When a free-standing wire, 1.52 nm across and running along [2-1-10], of Co in P63/mmc (43-atom repeat unit) is calculated with r2SCAN on rescaled PBEsol geometries (remark: a lower magnetic state may have been missed), the largest atomic magnetic moment is 1.99 μB, the lowest atomic magnetic moment (negative if opposed to the largest) is 1.78 μB and the net sum of the atomic magnetic moments (per 43-atom cell) is 79.94 μB.